Simulation summary

Calculations on zb-GaN:Ca,Sn with Ca on 12.5% and Sn on 12.5% of cation sites (stress-free, one quasi-random Ga36Ca6Sn6N48 cell) with DFT (LDA) (remark: not checked against measurements) yield an energy relative to the wurtzite phase of 12.9 meV per formula unit.
With DFT-r2SCAN, we obtain for an O atom (bonded to 3 Ga; 2.88 Å from the defect) at interstitial H (charge +1; as a hydroxyl; nearest metals Ga at 2.3 Å, Ga at 2.6 Å, Ga at 2.7 Å, Ga at 2.7 Å and Ga at 2.9 Å) in Ga<sub>2</sub>O<sub>3</sub> (amorphous) (remark: not checked against measurements; a learned potential made the glass; without the cell's charged background, about 0.2 eV higher per unit of positive charge; with the core hole its sign may differ) an initial-state O 1s binding-energy shift (relative to its element's mean in the defect-free film) of 0.04 eV and an initial-state O 1s binding-energy shift (relative to the same atom without the defect) of 0.38 eV.
Calculations on SiH<sub>2</sub>I<sub>2</sub>* → SiH<sub>2</sub>I* + I* on the Ni-terminated (100) surface of δ-Ni<sub>2</sub>Si (b < a < c setting) with 2.9 CH<sub>2</sub>CHCH<sub>2</sub>/nm² preadsorbed (1.05 nm² cell) with optB88-vdW//rev-vdW-DF2 (remark: not checked against measurements; the layer rearranges into a higher form than its reference, and a lower one may exist; it may split as it lands) yield a reaction energy (each species adsorbed separately) of -0.66 eV.
Calculations on interstitial H in amorphous In-Ga oxide (In:Ga = 2:1) (180-atom sample no. 7, Fermi level at the conduction band minimum, against ½H2) with DFT-HSE06 (remark: a learned potential made the glass; not checked against measurements) yield a formation energy at the most stable site (charge -1, as a hydroxyl beside two trapped electrons) of 0.60 eV.
With DFT-r2SCAN, we obtain for the Cl-decorated V_As near the interface between Al<sub>2</sub>O<sub>3</sub> and cation-terminated In<sub>0.5</sub>Ga<sub>0.5</sub>As(001) (2.0 Å into the In0.5Ga0.5As from interface 1, the upper cation-terminated (001) face of In0.5Ga0.5As against Al2O3) (remark: one site in one model; includes a wider rearrangement of the stack; not checked against measurements) a passivation reaction energy (negative if exothermic) exchanging atoms with Cl2 molecules (Fermi level at mid-gap of In0.5Ga0.5As) of -2.23 eV and a passivation reaction energy (negative if exothermic) from HCl, releasing 1/2 H2 (Fermi level at mid-gap of In0.5Ga0.5As) of -1.26 eV.
Calculations on Te on Si's site next to Zn on Si's site in diamond cubic Si (space group Fd-3m) (charge +1, spin 1/2, about Cs symmetry, nucleus: Te with 3 Si at 2.58 to 2.59 Å and 1 Zn at 2.69 Å, part of the defect, 3.94 Å from the atom with the most spin) with DFT-HSE06 (remark: probably depends on the cell's size) yield a net spin on the atom (in its Voronoi cell) of 0.004 electrons, a net s spin on the atom (in its PAW sphere) of -0.001 electrons, a net p spin on the atom (in its PAW sphere) of 0.001 electrons and a net d spin on the atom (in its PAW sphere) of 0.002 electrons.
With B3LYP-D4/C-PCM, we obtain for the first transition state in the aqueous cleavage of the Al-N bond of Al(OH)2(H2O)-NHAl(OH)2(H2O) (a cluster model of AlN) by two HF (3 further explicit waters, etchant at 1 mol/L, its parts already together, a path on which the metal first binds the new group; at this point: Al-F forms) a Al-N distance (bond to the leaving group) of 1.914 Å, a magnitude of the imaginary frequency of 114 cm-1, a Al-F distance (forming bond) of 2.541 Å and an angle between the forming bond and the bond to the leaving group of 78 degrees.
With r2SCAN (VASP), we obtain for Ca on Ag's site at the coherent twin boundary on (111) in Ag (space group Fm-3m) (remark: not checked against measurements) a segregation energy (on the site nearest the fault plane, negative if bound) of -0.020 eV.
With rev-vdW-DF2, we obtain for CH3C(CH)N adsorbed on Co/Si-terminated CoSi2(110) a shortest bond from adsorbate C to surface Si of 1.96 Å, a shortest bond from adsorbate C to surface Co of 2.01 Å, a shortest bond from adsorbate N to surface Si of 1.81 Å, a C-H bond length within the adsorbate of 1.10 Å, a longest C-C bond length within the adsorbate of 1.50 Å and a C-N bond length within the adsorbate of 1.34 Å.
With HISS, we obtain for the complex formed by a Li-for-Zn substitution and a N-for-O substitution (Li<sub>Zn</sub>–N<sub>O</sub>) in indium gallium zinc oxide (space group No. 10) (with its cations ordered, on the O site with 2 Ga + 2 Zn neighbours at a mean 2.03 Å, net spin 1 μB at charge +3 and 2 μB at charge +2, in a metastable form at charge +3) (remark: it has rearranged away from the named sites; one charge is never the lowest (negative U); from an extrapolated curve; such barriers missed their lab check, and real ones can be far lower) a Marcus capture barrier (electron capture at charge +3) of 0.67 eV and a Marcus capture barrier (hole capture at charge +2) of 0.24 eV.
Calculations on an ordered monolayer of the phosphonic acid C8H19O3P (R-PO(OH)2 → RPO3* + H2, R = octyl) on unmodified nickel (111) (4.81 molecules per nm², 1 per cell) with r2SCAN+rVV10 on rev-vdW-DF2 geometries (remark: not checked against measurements) yield a reaction energy per molecule (from the uncoated surface and the gas, negative if favourable) of -1.94 eV and a work function of the uncoated surface of 5.04 eV.
Calculations on an O atom (bonded to C and Al, and to Al of the surface) of intact adsorbed AlMe2(OiPr) on amorphous Al<sub>2</sub>O<sub>3</sub> with 7.2 F atoms/nm² (coverage 0.90 per nm²) with HSE06 ΔSCF on r2SCAN+rVV10 geometries (remark: its lab check passed, but had no case like this; one small patch, and a learned potential made the glass; the surface is metastable, as it has a lower form; a bond of the surface opens) yield a core-level O 1s binding energy (from the vacuum level of the adsorbate-free surface, calibrated to one measured line) of 538.42 eV and a core-level O 1s binding-energy shift (relative to the substrate's own line) of 0.70 eV.